amorphous Si3N4 with 4.3 NH2 and 4.3 NH per nm², etch step (*N)2SiF2 + HF(g) → (*N)SiF3 + *NH (HF breaking the Si-N back bond, with a neighbouring group of the surface as the proton's relay; once the site has reacted with 1 HF), at the Si that starts bonded to F at 1.59, F at 1.61, N at 1.73 and N at 1.75 Å, whose 1.73 Å bond breaks, 1.16 nm² cell by rev-vdW-DF2//r2SCAN+rVV10 (remark: r2SCAN+rVV10 missed its lab check on barriers; its edge-sharing tetrahedra may be unusually reactive; one patch of a glass that a learned potential made; one site of one small amorphous model; the surface is metastable, as it has a lower form) => transition-state energy (relative to the separated reactants) 1.22 eV, reverse barrier 1.27 eV